DFT results

[DFT (r2SCAN)] BaAg2O2 (I41/amd), (101) surface plane, terminated by a half-occupied layer of Ag over BaO, from the bulk band edges: ionization potential = 3.90 eV
[hybrid DFT (HSE06)] Bi3InS6 (Cmc21), (110) surface plane, terminated by S over Bi, from the bulk band edges: ionization potential = 6.40 eV